{"formula": "Al2TaNbN4O2", "sg": "P1", "case": "+2% biaxial strain in the (001) plane", "xc": "DFT (PBE)", "a [Å]": 5.560, "length of lattice vector b [Å]": 5.950, "unit-cell parameter c [Å]": 5.752, "crystallographic density D_x [g/cm³]": 4.095, "average nearest-neighbor distance [Å]": 1.846, "distance from aluminum to the closest atom in its first coordination shell [Å]": 1.777}
{"formula": "1T-SnSSe", "xc": "PBE+D3(BJ)", "a [Å]": 3.748, "unit-cell parameter c [Å]": 5.899, "crystallographic density D_x [g/cm³]": 5.315, "average nearest-neighbor distance [Å]": 2.640}
{"formula": "TiAl (titanium aluminide)", "sg": "P-6m2", "case": "(0001) plane strained biaxially by +2%, remaining dimensions unchanged", "xc": "DFT-LDA", "remark": "without LO-TO splitting", "highest Γ-point phonon frequency [cm^-1]": 336}
{"formula": "Sr2ZrNbO6", "sg": "P4/mmm", "case": "4 GPa", "xc": "DFT-LDA", "electronic DOS in a window of about ±0.2 eV centered on the Fermi energy [states/eV per atom]": 0.193}
{"formula": "wurtzite CdS", "sg": "P63mc", "case": "+2% uniaxial strain along [11-20]", "xc": "Stillinger-Weber (force field)", "energy relative to the unstrained structure [meV per atom]": 3.150, "applied uniaxial stress (σ > 0 for tension) [GPa]": 2.018}
{"formula": "SrAl2ZrO6", "sg": "I-42m", "xc": "DFT (PBEsol)", "remark": "without LO-TO splitting", "highest Γ-point phonon frequency [cm^-1]": 753}
{"formula": "La4Zr3O12", "sg": "R-3", "case": "(0001) plane strained biaxially by +1%, remaining dimensions unchanged", "xc": "SCAN", "CBM effective mass [mₑ]": 1.72}
{"formula": "Co2Pd", "sg": "P-6m2", "xc": "DFT (r2SCAN)", "net magnetization [Bohr magnetons per atom]": 1.40}